Computed values

Cs2B4O5(OH)4·H2O (P-1) / HSE06 / theoretical band gap: 6.9 eV
AgCa2Sr3 (P-1, No. 2) / r²SCAN / theoretical band gap: 0.0 eV
Br2Ge (Cmce, No. 64) / HSE06 / theoretical band gap: 2.9 eV
H6O6P3Yb (C2/m, No. 12) / r2SCAN+rVV10 / theoretical band gap: 1.0 eV